Simulation summary

Cs₂Ni₂O₁₂W₃ (space group P2₁3, no. 198), temperature: 200 by Boltzmann equation in r2SCAN+U (remark: without scattering by spins) -> mean lattice thermal conductivity at 200 K by the Boltzmann equation in r2SCAN+U 0.88 W/(m K), lattice thermal conductivity in its worst direction at 200 K by the Boltzmann equation in r2SCAN+U 0.88 W/(m K), ratio of the best direction's lattice thermal conductivity to the worst's at 200 K by the Boltzmann equation in r2SCAN+U 1.00